Calculated properties

| Crystal | Symmetry | Case | Theory | Volume [Å³/atom] |
|---|---|---|---|---|
| CaSbNO2 | I4/mcm | - | GAM | 12.5 |
| NbWCN | P3m1 | at 12 GPa | DFT-r2SCAN | 10.4 |
| BeCd3S4 | I-42m | - | PET-OMAD-S (machine-learned potential) | 21.5 |
| NaBiPb2O6 | P4mm | - | MACE-MPA-0 (machine-learned potential) | 16.9 |